## Ti2Ba3O7 (Fmm2, #42)
r2SCAN results
E_form: -3.33 eV atom⁻¹

## CuTe5 (Cmcm)
rev-vdW-DF2 results
E_form: 0.04 eV atom⁻¹